Computed values

r2SCAN with a full core hole gives an O atom (neighbours Ga at 1.90 Å (which has 4 O), Zn at 1.97 Å (4 O), In at 2.16 Å (5 O), In at 2.42 Å (5 O)) in InGaZnO₄ in a low-density amorphous state at 4.75 g/cm³ (pristine structure from quench run 5, 1 eV line broadening, absolute energy scale set by the measured peak of ZnO) (remark: not checked against measurements; a learned potential made the glass) a σ_peak (O K-edge absorption, 1st of 4 peaks) of 0.93 Mb, an oxygen K-edge photoabsorption cross section at peak 2 of 4 of 0.88 Mb, an oxygen K-edge X-ray absorption cross section at peak 3 of 4 of 0.69 Mb and an O K-edge XAS peak cross-section (peak 4 of 4) of 0.40 Mb.

r2SCAN+rVV10 gives the reaction Cl* + SiMe3* → SiMe3Cl (ligand's removal by a reducing agent's fragment; following SiMe3Cl → SiMe3* + Cl*; the grafted Si is bonded to one Rh of the surface) on clean (111) surface of Rh (lateral cell area of 0.99 nm²) (remark: not checked against measurements; r2SCAN+rVV10's magnetism here may be an artefact) a forward activation energy of 1.75 eV, a reverse activation energy from the adsorbed products of 0.76 eV and an overall activation energy, largest rise from any state to a later one, with desorption included of 1.88 eV.